{"compound": "N vacancy with 2 F atoms added near the interface between SiO2 and the polar faces of GaN", "system": "in the GaN, 1.3 Å away from interface 1 with SiO2, gallium face (0001)", "method": "r2SCAN", "remark": "one site in one model; the defect moves or rebonds away from this site; includes a wider rearrangement of the stack; not checked against measurements", "binding energy (positive if bound) relative to 2 separate atoms of interstitial F 4.9 Å into the GaN (Fermi level at the CBM of GaN) [eV]": 5.46}